monoclinic ZrO2 in P2_1/c, interstitial N atom, charge 0, spin 1/2, about C1 symmetry, nucleus: Zr with 7 O at 2.10 to 2.32 Å and 1 N at 2.20 Å, 2.2 Å from the atom with the most spin by hybrid DFT (HSE06) (remark: this charge is never the stable one; the isotropic part is numerically unsure by about 3 MHz; the isotropic part lacks core polarization) → principal ⁹¹Zr hyperfine value (smallest in size) 3.58 MHz, principal ⁹¹Zr hyperfine value (middle in size) 5.88 MHz, principal ⁹¹Zr hyperfine value (largest in size) 6.37 MHz